Within transition-state theory on rev-vdW-DF2//r2SCAN+rVV10 (no better than guessing on published processes), the initial uptake of Si(NCO)4 with no inhibitor on bare Mo(110) versus amorphous SiO2 with 4.1 OH per nm² (precursor at 10 Pa) (remark: this method missed its lab check on sticking probabilities; first steps on ideal surfaces, not a film's selectivity; one patch of a glass that a learned potential made; the reference surface relaxed to a lower form; the slab has a lower form; this approach missed its lab check on selectivity; uptake on Mo(110) may be too high) is found to have a log10 of the relative uptake rate on Mo(110) versus SiO2 at 150 °C of 11.0, a log10 of the relative uptake rate on Mo(110) versus SiO2 at 250 °C of 10.4 and a log10 of the relative uptake rate on Mo(110) versus SiO2 at 350 °C of 10.0.